First-principles data

When Na2U3Se8 [#12] is calculated with r²SCAN+rVV10, the ΔEf is -1.34 eV atom⁻¹.
When C8H9FN6O [#2] is calculated with r²SCAN+rVV10, the nitrogen 2p occupation number per atom is 3.8, the centroid of the occupied N 2p PDOS (E_VBM = 0) is -4.84 eV, the fluorine 2p occupation number per atom is 5.2 and the centroid of the occupied F 2p PDOS (E_VBM = 0) is -6.43 eV.